First-principles data

## La2ScAlS6 [P21/c], temperature: 600 K
DFT (r2SCAN) results
50% thermal conductivity accumulation frequency at 100 nm grain size: 54 cm⁻¹
90% thermal conductivity accumulation frequency at 100 nm grain size: 270 cm⁻¹

## NiRhTaO6 [P42nm], temperature: 600 K
r2SCAN+U results
50% thermal conductivity accumulation frequency at 100 nm grain size: 81 cm⁻¹
90% thermal conductivity accumulation frequency at 100 nm grain size: 253 cm⁻¹

## SnBSe3 [P1], temperature: 300 K
r2SCAN+rVV10 results
50% thermal conductivity accumulation frequency at 100 nm grain size: 30 cm⁻¹
90% thermal conductivity accumulation frequency at 100 nm grain size: 141 cm⁻¹

## Li4Al3Si3O12Cl [P-43n], temperature: 300 K
DFT (r2SCAN) results
50% thermal conductivity accumulation frequency at 100 nm grain size: 74 cm⁻¹
90% thermal conductivity accumulation frequency at 100 nm grain size: 215 cm⁻¹

## Sr3US6 [R-3c], temperature: 300 K
r2SCAN+rVV10 results
50% thermal conductivity accumulation frequency at 100 nm grain size: 48 cm⁻¹
90% thermal conductivity accumulation frequency at 100 nm grain size: 290 cm⁻¹

## CaZnP [C2/m], temperature: 600 K
DFT (r2SCAN) results
50% thermal conductivity accumulation frequency at 100 nm grain size: 69 cm⁻¹
90% thermal conductivity accumulation frequency at 100 nm grain size: 189 cm⁻¹

## chalcopyrite ZnSnN2, temperature: 600 K
DFT (r2SCAN) results
50% thermal conductivity accumulation frequency at 100 nm grain size: 104 cm⁻¹
90% thermal conductivity accumulation frequency at 100 nm grain size: 185 cm⁻¹

## Zn5Al2S8 [I-4m2], temperature: 600 K
DFT (r2SCAN) results
50% thermal conductivity accumulation frequency at 100 nm grain size: 59 cm⁻¹
90% thermal conductivity accumulation frequency at 100 nm grain size: 105 cm⁻¹